Calculated properties

| formula | symmetry | case | theory | remark | result |
|---|---|---|---|---|---|
| alpha-Ga2O3 | - | Bi(Ga) center, on 1 of 16 sublattice sites | GGA-PBEsol | - | substitutional energy 3.54 eV |
| Ag4 Mg1 S8 Si2 Zn1 | Amm2 | - | r²SCAN | - | median optical transition energy 6.498 eV; ΔE_mix vs. I-42m MgAg2SiS4 and I-42m ZnAg2SiS4 2.850 meV per atom |
| Cd1 Mg2 Te3 | Cc | P(Te) center (site 1 of 3), on 1 of 18 sublattice sites | r2SCAN+D3(BJ) | - | theoretical width of the largest electronic gap close to EF 2.360 eV; theoretical energy gap between occupied and unoccupied states 0.000 eV |
| SrNiF4 | Cmc21 | (010) surface, 14.3 Å film | LDA | not the ground state | CBM depth below vacuum 4.99 eV |
| Co3 Ni1 Ru2 | P3m1 | - | HSE | doubtful: the cells may be in different spin or electronic states, so their differences needn't come from the stated change | average DOS within approximately ±0.2 eV of the Fermi level 0.427 states/eV per atom; spin polarisation in the vicinity of the Fermi level -14.49 % |
| La1 Pd6 Zr1 | P4/mmm | Vac(Zr)[0] center, supercell size: 32 atoms, reference: pure elements | GGA-PBEsol | - | ΔEf 5.13 eV |
| Bi2 O2 Sr2 Te3 | C2/m | He(i)[0] center, 27-atom host supercell | r²SCAN | - | maximum host-atom displacement 0.173 Å |
| Hf1 Mo1 N2(010) slab | Pnma | 7.5 Å thick layer | GGA-PBEsol | - | theoretical VBM–CBM gap 0.00 eV |
| Cl3 K1 Mn1(100) slab | P4/mbm | 10.3 Å thick layer | r²SCAN | not the ground state | highest spin magnetic moment among all atomic sites 4.556 μB |
| C1 Co1 Mg1 Y2 | P4/mmm | - | GGA-PBEsol | - | ΔEf -0.26 eV per atom |
| Al2 Pt1 Y1 Zn1(100) slab | I4mm | 10.2 Å thick layer | r²SCAN | - | theoretical VBM–CBM gap 0.00 eV |
| Al4GaN3As2 | P1 | - | SCAN | doubtful: it includes the strain energy of another functional's geometry | ΔE_mix vs. C2 Ga5N3As2 and C2 Al5N3As2 15.58 meV per atom |
| Sr1 Tl3 | - | (111)-oriented film, thickness of about 8 Å, with substitution of the outermost Sr by La | LDA+SOC | - | vacuum work function 3.65 eV |
| GeSb2Te4 | - | neutral Ge vacancy in a sheet, 28-atom cell | r²SCAN | - | separation of the outermost nuclei along the surface normal 11.03 Å; mean outward relaxation of the nearest neighbours around the defect -0.146 Å; maximum host-atom displacement 0.258 Å |
| Zr5Si3 | Fmmm | W substituting for Zr (14-fold site), 1 in 20 | r²SCAN | - | lattice constant a 9.775 Å; lattice constant b 9.778 Å; unit-cell parameter c 12.64 Å; average bond length at the dopant site (14 nearest neighbors) 3.001 Å; lattice volume change on a per-atom basis -1.222 % |
| Br4 Hg1 Tl2 | C2/m | - | GGA-PBEsol | without LO-TO splitting | highest phonon wavenumber at q = 0 (without LO–TO splitting) 189 cm^-1 |